crystal, system, method, remark, ¹¹⁵In quadrupolar coupling constant C_Q [MHz]
amorphous oxide of In and Ga in the atomic ratio 1:2, "In atom (bonded to 6 O; 3.90 Å from the defect) at an O vacancy holding one H (charge -1; as H on metal; the missing O was bonded to 3 Ga; nearest metals Ga at 1.6 Å, In at 2.2 Å, Ga at 2.3 Å, Ga at 2.9 Å and Ga at 3.4 Å)", LAK on r²SCAN geometries, "such values missed their lab check, which had only other elements; a learned potential made the glass; metals trap two of the electrons, and in HSE06 such forms are almost never as stable as charge +1", -142